Calculated properties

crystal; space group; case; theory; result
MgCd2Se2S; Cmc21; -; r2SCAN+rVV10; mean atomic volume 26 Å^3/atom
Li3VO4; P-43m; ion: H, by: interstitial, directions: 3; a search for hops corrected in HSE06 (with a learned potential, which alone relaxed some or all structures); E_m (H_i, 3D, HSE06) 0.19 eV
Cu2B2SeS3; C2; -; r²SCAN; magnetic moment per atom 0.0 Bohr magnetons per atom
AlV2TiB4; P63/mmc; -; r²SCAN; heat of formation -0.8 eV atom⁻¹
HgCaCs2F6; Fm-3m; -; r2SCAN+rVV10; "shear modulus G 23 GPa; Young's modulus 61 GPa"
NiPt17S36; P2/m; -; r2SCAN+rVV10; heat of formation -0.4 eV atom⁻¹
ScTe2; P-3m1; (0001) surface; vdW-DF-cx; γ_surf 0.2 J/m²
Cu3ScAs2; P-3m1; -; r²SCAN; "shear modulus G 31 GPa; Young's modulus 85 GPa"
CdCu2Rh2Mg3Sb4; Pm; (011) facet; r2SCAN+rVV10; γ_surf 1.2 J/m²
Al13O9; Pmc21; -; r2SCAN+rVV10; mean atomic volume 12 Å^3/atom
KBa2La2(BO3)3Te; C2221; -; r2SCAN+rVV10; mean atomic volume 17 Å^3/atom
MnFe3Co4; R-3m; -; r2SCAN, from the Fermi surface; mean plasma frequency 5.21 eV
Pa2CCl; R-3m; -; r2SCAN+rVV10; "density 11.41 g cm⁻³; cohesive energy (E_coh) 6.72 eV atom⁻¹; total DOS at the Fermi energy 0.96 per eV per atom"
GaCu15B16Se16S16; P1; -; r2SCANh; "computed band-gap energy (incl. SOC) 1.36 eV; density 4.94 g cm⁻³; energy relative to the most stable decomposition products 73 meV/atom"
MgLi8; I4/mmm; (001) facet; r²SCAN; γ_surf 0.5 J/m²
Ga3FeO6; P-1; -; r2SCAN+U; mean atomic volume 11 Å^3/atom